GaN:B (8.33 cat%), layered hexagonal structure with the layers fixed flat, in-plane cell vectors of the wurtzite phase's (0001) plane scaled by -1% biaxial strain, one special quasi-random Ga₄₄B₄N₄₈ cell by r²SCAN+rVV10 → mean net Bader charge of Ga 1.69 e, mean net Bader charge of B 2.29 e, mean net Bader charge of N -1.74 e
fluorinated (-111) surface of monoclinic HfO₂ with 18.3 F atoms per nm², reaction Hf(C2H5)3* + F* → Hf vacancy + HfF(C2H5)3(g) at a top Hf atom (originally bonded to already come out onto the surface, 6.3 Å from its site, and has 6 F), for a reconstructed variant of the surface, lateral cell area 1.31 nm² by r²SCAN+rVV10 (remark: not checked against measurements; the surface has many rebuilt forms, and lower ones may exist; the surface is metastable, as it has a lower form) → E_des of the etch product 2.79 eV
initially unpassivated iridium (111) surface with bromine adsorbed to an areal density of 11.8 atoms/nm², reaction 1/2 Br2(g) → Br(surface), A = 0.76 nm² per surface cell by rev-vdW-DF2//r²SCAN+rVV10 (remark: r2SCAN+rVV10 missed its lab check; a rebuilt layer, which a real surface needn't reach) → mean ΔE_rxn from zero up to this coverage -1.09 eV, average reaction energy from 7.9 per nm² to this coverage -0.31 eV
silicon carbide (SiC) (space group F-43m), 1/2[1-10](111) slip, shuffle-type slip, 2×10²⁰ h⁺/cm³ of free carriers by HSE06 on r²SCAN geometries (remark: not checked against measurements) → unstable stacking fault energy γ_usf with in-plane relaxation also allowed 3808 mJ/m²
neutral Mg atom interacting with a neutral Rb atom in vacuum, lowest electronic state found, positive when Rb carries the partial positive charge by scalar-relativistic r²SCAN → dipole moment at a separation of 0.2 Å -0.03 D, dipole moment at a separation of 0.25 Å 2.26 D, dipole moment at a separation of 0.3 Å 2.66 D, dipole moment at a separation of 0.35 Å 3.05 D, dipole moment at a separation of 0.4 Å 3.36 D, dipole moment at a separation of 0.45 Å 3.41 D
(110) face of bare tungsten, ordered monolayer of the phosphonic acid C4H11O3P (R-PO(OH)2 → RPO3H* + ½ H2, R = butyl) by r²SCAN+rVV10 on rev-vdW-DF2 geometries (remark: this kind of calculation missed its lab check) → energetically most favorable coverage on a per-molecule basis (out of 3.54, 4.04 and 4.72) 4.72 molecules/nm²
the reaction Ir(CH2CHCH2)3* + H* → Ir(CH2CHCH2)2* + CH3CHCH2* on Al/Ir-terminated IrAl(110) by harmonic transition-state theory on optB88-vdW//rev-vdW-DF2 (remark: the same calculation in rev-vdW-DF2 missed its lab check on barriers; a bond is so stretched that an adsorbate may be little more than its pieces; only an estimate, as no saddle converged) → common logarithm of the rate constant of the back reaction in s⁻¹ per site, at 300 °C and unit coverages -15.3
SiI2 adsorbed on Si-terminated Mo3Si(110) by r²SCAN+rVV10//rev-vdW-DF2 (remark: the same calculation in rev-vdW-DF2 missed its lab check on binding energies; some starts fell apart, so it may be short-lived) → harmonic ΔG_ads at 200 °C, 10 Pa -1.73 eV, harmonic ΔG_ads at 300 °C, 10 Pa -1.47 eV, harmonic ΔG_ads at 400 °C, 10 Pa -1.21 eV
polar orthorhombic (Pca21) Hf0.5Zr0.5O2 with Ga on 6.25% of the cation sites and compensating vacancies on 1.56% of the O sites, clamped to the polar phase's (111) plane at +2% biaxial strain, in its own lowest orientation, one quasi-random Hf15Zr15Ga2O63 cell by r²SCAN+rVV10 (remark: not checked against measurements) → shortest cell edge in the pseudocubic setting 5.059 angstrom, pseudocubic lattice parameter bpc, with apc ≤ bpc ≤ cpc 5.086 angstrom, longest pseudocubic axis 5.295 angstrom
adsorbed Bi atom (Bi_ad) on free-standing monolayer 1T-SnSe₂ by r²SCAN+rVV10 + spin-orbit coupling (remark: such values missed their lab check) → charge-state transition level (2+/1+) referenced to the VBM -0.21 eV, charge-state transition level (2+/1+) under the CBM 1.29 eV, (+2/+1) transition level referenced to vacuum -6.50 eV
the reaction CH3NCH2* → CH2NCH2* + H* on Mo/Si-terminated tetragonal MoSi2(110) by harmonic transition-state theory on RPBE//rev-vdW-DF2 → log10 kf(200 °C) in s⁻¹ 3.2, log10 kf(300 °C) in s⁻¹ 4.9, log10 kf(400 °C) in s⁻¹ 6.1, common logarithm of the rate constant of the back reaction in s⁻¹ per site, at 300 °C and unit coverages 8.8, log10 of the reactive sticking probability at 300 °C -4.9
a-In–Ga–Zn–O with cation ratio In:Ga:Zn = 5:1:3, O atom (bonded to 4 In; 3.65 Å from the defect) at interstitial H (charge -1; as a hydroxyl; nearest metals Zn at 2.7 Å, In at 2.8 Å, In at 2.8 Å, In at 2.8 Å and Zn at 2.9 Å) by r²SCAN (remark: such values missed their lab check; a learned potential made the glass; it may ionize in a larger cell; metals trap two of the electrons, and in HSE06 such forms are almost never as stable as charge +1; includes a lasting rearrangement of the glass) → C_Q(¹⁷O) 2.09 MHz, EFG asymmetry parameter η 0.57